LAK + Landauer transport run on S at the (10-11)[1-210] symmetric tilt grain boundary in hcp Ru, substituting for Ru, 2.53 solute atoms per nm² (remark: the same calculation in r2SCAN missed its lab check on pure metals' clean boundaries; may not be converged) finished: excess specific resistance relative to the clean boundary = 0.31 fΩ m², RA product = 0.598 fΩ m², average electron reflection coefficient = 49.3 %, G/A (Landauer) = 0.8251 ×10¹⁵ S/m²
r²SCAN run on amorphous In-Ga-Zn oxide (In:Ga:Zn = 2:1:2), Ga atom (bonded to 4 O; 3.69 Å from the defect) at an O vacancy holding two H (charge 0; as two H on metals; the missing O was bonded to 1 In, 1 Ga and 2 Zn; nearest metals Zn at 2.0 Å, Zn at 2.0 Å, Ga at 2.5 Å, In at 2.8 Å and Zn at 3.1 Å) (remark: such values missed their lab check; a learned potential made the glass; includes a lasting rearrangement of the glass) finished: ⁷¹Ga quadrupolar coupling constant C_Q = -22.0 MHz, ηQ = 0.38
r2SCAN on r2SCAN+rVV10 geometries run on amorphous Si₃₆N₂₂C₂₈H₅₄ (SiCN:H, [H] = 39 at.%), reaction Si-CH3 + HCl → Si-Cl + CH4 of one molecule with one Si-CH3 bond, at a typical Si–C linkage of 1.86 Å, target Si bonded to 2 N and 2 C, leaving C to 3 H and 1 Si, with Si–C–X angles of 110°, 110° and 113° (remark: not checked against measurements; the glass is a bond-switching model) finished: reactant complex energy with respect to the isolated molecule and the empty glass = 0.05 eV
PBEsol ΔSCF on r2SCAN+rVV10 geometries run on Mo(110) (clean surface), Ti atom (in Cl2Ti; bonded to 2 Cl, and to 4 Mo of the surface) of the adsorbed product of the step TiCl3* → TiCl2* + Cl* (earlier: TiCl4 dissociates at its bond to Cl), surface coverage 0.89 nm⁻² (remark: not checked against measurements; the product may have lower forms; less sure for a transition metal in a compound) finished: Ti 2p3/2 CLS relative to Ti coordinated to 4 Cl in an isolated TiCl₄ molecule, with the pre-adsorption surface work function added = -5.94 eV